Simulation summary

| crystal | space group | case | method | calculated band gap [eV] |
|---|---|---|---|---|
| thortveitite-type zinc pyrovanadate | - | - | HSE03 | 3.4 |
| Ni3Pb2Se2 shandite | - | - | DFT (r2SCAN) | 0.0 |
| monoclinic ordered Sn0.5Si0.5O2 | P2 | - | hybrid DFT (HSE06) | 4.6 |
| tetragonal Ca2 Ga1 N4 Ta1 | P4mm | in the Sr2GaTaN4 lattice | DFT-PBEsol | 0.7 |
| rhombohedral As1 Ga1 N1 Sb1 | R3m | - | DFT (LDA) | 0.0 |
| monoclinic Ge1 Hf1 N8 Si4 | Pm | - | revPBE | 2.9 |
| rhombohedral Ni1 Pt1 Sn2 Zr2 | R3m | uniaxial strain ∥ [1-100]: -3% | GW (G₀W₀@PBE) | 0.8 |
| TiSn3O8 | Immm | - | DFT-PBEsol | 1.6 |
| La2Ag4PbGa | R-3m | - | AM05 | 0.0 |
| rhombohedral ordered In0.5GaAl0.5O3 | R3 | R3 configuration, 23% heteroatomic pairs | DFT-PBEsol | 2.3 |
| orthorhombic ordered CrW0.5Mo0.5N2 | Pmm2 | -0.75% (001) biaxial strain | DFT-PBE | 0.0 |
| tetragonal Al1 O6 Sn2 Ta1 | P4/mmm | - | HSE06@PBE | 2.2 |